DFT results

With rev-vdW-DF2, we obtain for BiInS3 (Pnma) a net magnetization of 0.0 μB per atom.